Calculated properties

monoclinic MoBr₂Cl₂ (space group C2/m) was studied in vdW-DF, where its average volume per atom equals 28.0 A^3/atom.

Substitutional cadmium on the indium site (site 2 of 4) in monoclinic In₄Al₄P₃As₅ (space group Cm) (site fraction 1/8) was studied in LDA (remark: doubtful: it includes the strain energy of another functional's geometry), where its substitution energy E_sub equals 0.77 eV.

Within r2SCAN+rVV10, monoclinic Y₂Ni₂AlGa₃ (space group Cm) is found to have an E_f of -0.71 eV per atom.

Substitutional sulfur on the selenium site (4-fold site) in rhombohedral Mo₆BiSe₈ (space group R3̄) (site fraction 1/16) was studied in LDA (remark: doubtful: the cells may differ in a second way, such as a distortion that only some of them made, so their differences needn't come from the stated change), where its electronic density of states near the Fermi level (within about 0.4 eV) equals 0.407 states/eV per atom.

A neutral missing sulfur atom (site 2 of 6) in monoclinic TaWS₃Se (space group Pm) (24-atom cell, μ_i = μ_i(pure element)) was studied in HSE06+D3(BJ) (remark: doubtful: it includes the strain energy of another functional's geometry), where its E_form equals 3.57 eV.

Within PBEsol, substitutional zinc on the indium site in tetragonal Cd₃In (space group P4/mmm) (12.5% Zn-doped, under +0.8% (001) epitaxial strain) is found to have a length of lattice vector a of 4.482 Å, a unit-cell edge length c of 4.369 Å, an average distance from the dopant site to its 12 nearest neighbors of 3.063 Å and a relative change in volume per atom of -0.853 %.

Within N12, substitutional gold on the nickel site in tetragonal Mn₂Rh₉Ni (space group P4/mmm) (site fraction 1/4) (remark: doubtful) is found to have an electronic density of states near the Fermi level (within about 0.4 eV) of 1.417 states/eV per atom, a spin polarization around the Fermi energy of 28.24 %, a net μ_spin per cell of 16.42 μ_B and a maximum spin magnetic moment on a single atom of 2.841 μ_B.

Within PBEsol, hexagonal Hf₂S(101̄1) (space group P6₃/mmc) (film thickness 11.2 Å) is found to have an electronic density of states near the Fermi level (within about 0.2 eV) of 0.692 states/eV per atom.

Within r2SCAN, CaPt2Ga2 (space group P4/nmm) is found to have a length of lattice vector a of 4.133 Å, a unit-cell edge length c of 10.86 Å, a calculated density of 10.20 g/cm³, a mean nearest-neighbour distance of 2.647 Å and a minimum interatomic distance of 2.495 Å.

Within r2SCAN, the (110) surface of Ru3B (space group Cmcm) (5.3 Å film) is found to have a work function of 4.38 eV.

Within optB86b-vdW, the (001) surface of ScRu4Sn6 (space group I-42m) (14.6 Å film) is found to have an electronic density of states near the Fermi level (within about 0.2 eV) of 0.526 states/eV per atom.

orthorhombic NbAu (space group Cmme) was studied in PBEsol (remark: without LO-TO splitting), where its ω_max(Γ) equals 241 cm^-1.

Substitutional antimony on the tin site (next to 4 Ge) in rhombohedral Sn₂Si₄CGe₅ (space group R3) (12.5% Sb doping) was studied in HSEsol, where its electronic density of states near the Fermi level (within about 0.4 eV) equals 0.154 states/eV per atom.

SrPt3Si2 (space group P63/mmc) was studied in SevenNet-0 (machine-learned potential), where its average volume per atom equals 18.9 A^3/atom.

Within r2SCAN, a neutral zirconium-on-thallium antisite in orthorhombic TlCuZrSe₃ (space group Cmcm) (36-atom cell, μ_i = μ_i(pure element)) is found to have an E_form of 0.17 eV.

Within WC, YNiIn (space group P-62m) (remark: doubtful: it includes the strain energy of another functional's geometry) is found to have an E_f of -0.52 eV per atom.

Substitutional bromine on the sulfur site in rhombohedral Sc₃CrS₆ (space group R3̄) (16.7% Br doping) was studied in PBEsol+U, where its net μ_spin per cell equals 4 μ_B and its maximum spin magnetic moment on a single atom equals 3.807 μ_B.

Within PBEsol, monoclinic CdHg₂SeTe₂ (space group Cm) is found to have a length of lattice vector a of 7.790 Å, a b of 13.49 Å and a unit-cell edge length c of 7.384 Å.

Within PBEsol+DMFT, tetragonal MnIrPt₂ (space group P4/mmm) is found to have a max. long-lived d moment (PM state) of 3.575 μ_B and a highest instantaneous on-site magnetic moment of the d electrons of 3.752 μ_B.

Within HSE06, trigonal InGaSe₂ (space group P3m1) is found to have a computed largest energy gap near the Fermi level of 1.293 eV and a computed HOMO-LUMO gap of 1.293 eV.

Substitutional tantalum on the barium site in cubic BaFeO₃ (space group Pm3̄m) (site fraction 1/8) was studied in r2SCAN (remark: doubtful), where its net μ_spin per cell equals 34 μ_B.

Within HSE06, a neutral missing nitrogen atom (site 1 of 4) in monoclinic Hf₅ZrN₄O₆ (space group Cm) (32-atom cell, μ_i = μ_i(pure element)) (remark: doubtful: it includes the strain energy of another functional's geometry) is found to have an E_form of 4.93 eV.

Within PBEsol, monoclinic La₂Ni₃PdAu₃ (space group Cm) (remark: doubtful: the cell and its end members may not have kept one structure) is found to have a mixing energy relative to La₂Ni₃Pd₄ and La₂Ni₃Au₄ in the Fmmm structure of -9.413 meV atom⁻¹.

tetragonal Ru₃PtGeSi₃(110) (space group P4mm) (film thickness 10.6 Å) was studied in HSE06 (remark: doubtful), where its electronic density of states near the Fermi level (within about 0.2 eV) equals 0.219 states/eV per atom.

rhombohedral Ta₅W₂(0001) (space group R3̄m) (film thickness 19.5 Å) was studied in HSE06, where its electronic density of states near the Fermi level (within about 0.2 eV) equals 0.837 states/eV per atom.

Within PBEsol, orthorhombic In₄GeS₃(001) (space group Pmmn) (film thickness 8.5 Å) is found to have a work function of 4.40 eV.

The (010) surface of CrIr5 (space group Cmmm) (17.0 Å film) was studied in PBEsol, where its mean nearest-neighbour distance equals 2.607 Å, its slab thickness between the outermost nuclei equals 14.89 Å and its minimum interatomic distance equals 2.541 Å.

Substitutional iron on the cobalt site in hexagonal HCoOCl (space group P6₃mc) (25% Fe doping) was studied in PBEsol, where its net μ_spin per cell equals 13 μ_B and its maximum spin magnetic moment on a single atom equals 3.500 μ_B.

Substitutional zirconium on the hafnium site in tetragonal MgHf₂Ni₉ (space group P4/mmm) (site fraction 1/8) was studied in PBEsol, where its electronic density of states near the Fermi level (within about 0.4 eV) equals 0.870 states/eV per atom, its spin polarization around the Fermi energy equals -19.86 %, its net μ_spin per cell equals 4.09 μ_B and its maximum spin magnetic moment on a single atom equals 0.352 μ_B.

Within HSE06, substitutional phosphorus on the selenium site (next to 1 Mo and 2 Ti) in orthorhombic TiMo₂NbSe₈ (space group Pmm2) (site fraction 1/16) is found to have an electronic density of states near the Fermi level (within about 0.4 eV) of 0.315 states/eV per atom.

triclinic NbSe₂ICl (space group P1̄) was studied in r2SCAN+D3(BJ), where its length of lattice vector a equals 6.613 Å, its b equals 6.783 Å and its unit-cell edge length c equals 7.324 Å.

hexagonal Ta₃Se₄(112̄0) (space group P6₃/m) (film thickness 10.0 Å) was studied in SCAN+rVV10 (remark: doubtful: it includes the strain energy of another functional's geometry), where its surface energy γ equals 1.58 J/m².